Relaxed structures from a DFT study of Sc on Zn's site in ZnSe (F-43m)

They can include metastable forms, forms that only their symmetry keeps from distorting, and reference structures, such as a clean host or a free molecule. Many lattices were held, and may come from another functional. Learned potentials proposed many of the starting structures, and made any amorphous part.

A supercell with the defect (1 Sc, 108 Se and 107 Zn atoms, charge +1), relaxed in r2SCAN:
216
Lattice="0 16.9995 0 -16.9995 0 0 0 0 16.9995" pbc="T T T"
Sc -16.998 0.002 0.002
Zn -11.316 0 0
Zn -5.684 0 0
Zn -8.5 2.836 0.001
Zn -2.885 2.885 0.028
Zn -11.322 5.678 -0.001
Zn -5.678 5.678 0.001
Zn -0.001 5.684 0.001
Zn -14.163 8.499 0
Zn -8.499 8.5 0
Zn -2.837 8.5 0
Zn -11.321 11.32 0.001
Zn -5.678 11.322 -0.001
Zn 0 11.315 0
Zn -14.116 14.116 0.03
Zn -8.5 14.163 0
Se -9.913 1.418 1.418
Se -4.262 1.42 1.416
Se -12.736 4.263 1.424
Se -7.085 4.252 1.416
Se -1.418 4.261 1.417
Se -15.582 7.087 1.418
Se -9.912 7.087 1.419
Se -4.252 7.085 1.416
Se -12.747 9.915 1.416
Se -7.086 9.913 1.419
Se -1.418 9.913 1.418
Se -15.581 12.739 1.417
Se -9.915 12.747 1.416
Se -4.263 12.736 1.424
Se -12.738 15.581 1.417
Se -7.087 15.581 1.418
Se -15.518 1.482 1.483
Se -1.48 15.52 1.479
Zn -8.5 0 2.837
Zn -11.321 2.838 2.838
Zn -5.679 2.844 2.844
Zn -14.162 5.679 2.837
Zn -8.499 5.67 2.836
Zn -2.843 5.679 2.843
Zn -11.329 8.5 2.836
Zn -5.671 8.499 2.836
Zn 0 8.5 2.837
Zn -14.156 11.32 2.844
Zn -8.5 11.329 2.836
Zn -2.838 11.321 2.838
Zn -11.32 14.155 2.844
Zn -5.678 14.162 2.839
Zn -2.887 0.033 2.882
Zn -0.032 2.887 2.886
Zn -16.968 14.115 2.885
Zn -14.111 16.969 2.885
Se -12.735 1.425 4.264
Se -7.085 1.417 4.252
Se -1.418 1.418 4.26
Se -15.575 4.264 4.264
Se -9.914 4.252 4.252
Se -4.25 4.251 4.25
Se -12.747 7.085 4.252
Se -7.083 7.083 4.251
Se -1.416 7.085 4.252
Se -15.583 9.915 4.252
Se -9.916 9.916 4.251
Se -4.252 9.914 4.252
Se -12.749 12.749 4.25
Se -7.085 12.747 4.252
Se -1.424 12.736 4.263
Se -15.581 15.583 4.26
Se -9.915 15.583 4.252
Se -4.263 15.576 4.263
Zn -11.321 -0.002 5.679
Zn -5.678 0.001 5.678
Zn 0 0.001 5.684
Zn -14.162 2.837 5.68
Zn -8.499 2.837 5.67
Zn -2.843 2.843 5.679
Zn -11.332 5.667 5.668
Zn -5.667 5.668 5.667
Zn -0.001 5.678 5.679
Zn -14.163 8.5 5.67
Zn -8.5 8.5 5.67
Zn -2.836 8.499 5.671
Zn -11.331 11.332 5.668
Zn -5.668 11.332 5.668
Zn 0.002 11.322 5.678
Zn -14.156 14.156 5.679
Zn -8.5 14.163 5.671
Zn -2.838 14.162 5.679
Se -15.582 1.418 7.088
Se -9.912 1.42 7.087
Se -4.252 1.417 7.084
Se -12.747 4.252 7.086
Se -7.083 4.252 7.083
Se -1.417 4.252 7.085
Se -15.579 7.087 7.087
Se -9.916 7.084 7.084
Se -4.251 7.083 7.083
Se -12.748 9.916 7.083
Se -7.084 9.916 7.083
Se -1.419 9.913 7.086
Se -15.583 12.747 7.085
Se -9.916 12.748 7.083
Se -4.252 12.747 7.085
Se -12.747 15.583 7.085
Se -7.086 15.58 7.086
Se -1.417 15.582 7.086
Zn -14.163 0 8.5
Zn -8.5 0 8.5
Zn -2.837 -0.001 8.499
Zn -11.329 2.836 8.501
Zn -5.67 2.836 8.499
Zn -0.001 2.836 8.5
Zn -14.164 5.67 8.501
Zn -8.5 5.67 8.5
Zn -2.836 5.67 8.499
Zn -11.33 8.499 8.5
Zn -5.67 8.5 8.5
Zn 0 8.5 8.499
Zn -14.163 11.329 8.499
Zn -8.5 11.329 8.5
Zn -2.836 11.329 8.5
Zn -11.329 14.163 8.5
Zn -5.671 14.163 8.5
Zn -0.001 14.163 8.499
Se -12.747 1.416 9.915
Se -7.087 1.42 9.912
Se -1.418 1.418 9.912
Se -15.583 4.252 9.915
Se -9.917 4.252 9.916
Se -4.252 4.252 9.914
Se -12.748 7.083 9.917
Se -7.084 7.084 9.916
Se -1.42 7.087 9.912
Se -15.58 9.912 9.912
Se -9.916 9.916 9.916
Se -4.251 9.916 9.916
Se -12.747 12.747 9.914
Se -7.083 12.748 9.916
Se -1.416 12.747 9.915
Se -15.582 15.581 9.912
Se -9.912 15.58 9.912
Se -4.252 15.583 9.915
Zn -11.322 0.001 11.322
Zn -5.679 -0.001 11.321
Zn -0.001 -0.001 11.315
Zn -14.156 2.843 11.321
Zn -8.501 2.836 11.329
Zn -2.838 2.837 11.321
Zn -11.332 5.667 11.332
Zn -5.668 5.667 11.332
Zn 0.001 5.679 11.321
Zn -14.164 8.499 11.33
Zn -8.5 8.5 11.33
Zn -2.836 8.5 11.329
Zn -11.332 11.331 11.332
Zn -5.668 11.332 11.331
Zn -0.001 11.321 11.321
Zn -14.162 14.162 11.321
Zn -8.5 14.163 11.329
Zn -2.844 14.156 11.32
Se -15.582 1.418 12.738
Se -9.915 1.416 12.748
Se -4.264 1.424 12.736
Se -12.749 4.25 12.749
Se -7.086 4.252 12.747
Se -1.424 4.264 12.735
Se -15.583 7.085 12.748
Se -9.916 7.083 12.748
Se -4.252 7.085 12.747
Se -12.747 9.914 12.747
Se -7.083 9.917 12.748
Se -1.417 9.915 12.747
Se -15.575 12.735 12.736
Se -9.914 12.748 12.747
Se -4.25 12.749 12.749
Se -12.736 15.576 12.736
Se -7.085 15.583 12.747
Se -1.418 15.582 12.739
Zn -14.116 0.03 14.116
Zn -16.968 2.886 14.114
Zn -0.031 14.113 14.114
Zn -2.884 16.969 14.115
Zn -8.5 0 14.163
Zn -11.321 2.843 14.156
Zn -5.68 2.837 14.162
Zn -14.156 5.679 14.156
Zn -8.501 5.67 14.164
Zn -2.837 5.679 14.162
Zn -11.329 8.499 14.164
Zn -5.67 8.5 14.163
Zn -0.001 8.499 14.163
Zn -14.162 11.32 14.162
Zn -8.499 11.329 14.163
Zn -2.844 11.32 14.155
Zn -11.321 14.162 14.162
Zn -5.679 14.156 14.156
Se -1.48 1.48 15.52
Se -15.521 15.518 15.518
Se -12.74 1.418 15.582
Se -7.087 1.418 15.581
Se -15.582 4.261 15.582
Se -9.915 4.252 15.583
Se -4.264 4.264 15.574
Se -12.747 7.085 15.583
Se -7.087 7.087 15.579
Se -1.418 7.088 15.582
Se -15.581 9.912 15.581
Se -9.912 9.912 15.579
Se -4.252 9.915 15.583
Se -12.736 12.736 15.575
Se -7.085 12.748 15.583
Se -1.417 12.738 15.581
Se -9.912 15.582 15.582
Se -4.261 15.582 15.581
Zn -14.117 2.883 16.97
Zn -2.885 14.113 16.966
